Computed values

loss of one H atom from adsorbed CH3CH2OH to the Ir(111) surface, leaving CH3CHOH* and H*
functional: RPBE//rev-vdW-DF2
energy barrier for the surface reaction from the adsorbed initial state: 0.69 eV
transition-state energy relative to the gas-phase reactant: 0.72 eV

the reaction NH3* → NH2* + H* on Ru(10-15)
functional: r²SCAN+rVV10//rev-vdW-DF2
remark: not checked against measurements
ΔE_r (each adsorbed species calculated separately): -0.64 eV